First-principles data

Compound & Space group & System & Theory & Lowest optical phonon frequency at Γ (imaginary shown as negative) [cm-1] \\
\hline
LuCoIrGe2 & I-4m2, tetragonal & - & DFT-PBEsol & 92.38 \\
tetragonal TiCoAl$_{2}$ & P4/mmm & - & DFT-PBEsol & 144.1 \\
orthorhombic ZnPt$_{2}$In & Pmm2 & - & DFT-PBEsol & 46.66 \\
orthorhombic YScN$_{2}$ & Cmmm & - & DFT-PBEsol & -78.10 \\
RuNiGe & P4/nmm & - & DFT-PBEsol & 93.28 \\
Sr6SnGeNF & F-43m & on the lattice of Sr6SnPbNF & DFT-PBEsol & -36.53 \\
rhombohedral ordered Sc$_{0.5}$In$_{0.5}$N & R3m & - & PET-MAD-S 1.6+D3(BJ) (machine-learned potential) & 105.5 \\
tetragonal RbZn$_{4}$P$_{2}$As & P4/mmm & - & PET-OMat-S (machine-learned potential) & 38.84 \\
orthorhombic Ga (gallium) & Cmcm & at 12 GPa & DFT-PBEsol & 53.11 \\
SnGeN2 & P63/mmc & - & DFT-PBEsol & -83.41 \\
Ca3InN & Pm-3m & - & DFT (LDA) & 105.0 \\
Ni4Ag & R-3m & - & DFT-r2SCAN & 62.28 \\